When a film with its surfaces parallel to the (110) planes of cadmium telluride (CdTe) (about 14 Å thick) is calculated with PBEsol, the ionization potential is 5.24 eV.